{"compound": "zeta-Ti₄N₃", "system": "ion: H, by: interstitial, directions: 1", "method": "a learned potential (on structures that it relaxed and DFT didn't)", "migration barrier for interstitial H along the easiest path, by a learned potential [eV]": 0.44}
{"compound": "HfZr₄N₅", "space_group": "I4/m", "system": "ion: H, by: interstitial, directions: 1", "method": "a learned potential (on structures that it relaxed and DFT didn't)", "migration barrier for interstitial H along the easiest path, by a learned potential [eV]": 1.40}
{"compound": "Sr₃Sn₂O₇", "space_group": "Cmcm", "system": "ion: H, by: interstitial, directions: 1", "method": "a learned potential (on structures that it relaxed and DFT didn't)", "migration barrier for interstitial H along the easiest path, by a learned potential [eV]": 0.42}
{"compound": "Sc₅Zr₃N₈", "space_group": "R3̄m", "system": "ion: H, by: interstitial, directions: 1", "method": "a learned potential (on structures that it relaxed and DFT didn't)", "migration barrier for interstitial H along the easiest path, by a learned potential [eV]": 0.68}
{"compound": "Ruddlesden–Popper K₂SrTa₂O₇", "system": "ion: H, by: interstitial, directions: 1", "method": "a learned potential (on structures that it relaxed and DFT didn't)", "migration barrier for interstitial H along the easiest path, by a learned potential [eV]": 0.734}
{"compound": "scheelite-type SrMoO4", "space_group": "I41/a", "system": "ion: H, by: interstitial, directions: 1", "method": "a learned potential (on structures that it relaxed and DFT didn't)", "migration barrier for interstitial H along the easiest path, by a learned potential [eV]": 0.374}